formula	case	theory	r(Re–Cl) of the scissile bond [angstrom]	Mayer bond index of the Re-Cl bond that the reaction cleaves	r(Al–C) of the scissile bond [angstrom]	Mayer bond index of the Al-C bond that the reaction cleaves	distance between the Re and C atoms that become bonded in the reaction [angstrom]	Mayer bond order of the Re–C bond formed in the reaction
intermediate in the gas-phase exchange of ligands between ReCl₅ and Al(CH₃)₃ to give Re(CH₃)Cl₄ and Al(CH₃)₂Cl	triplet PES, product bonds already made and reactant bonds still in place	ωB97X-D3(BJ)	2.47	0.54	2.23	0.40	2.26	0.77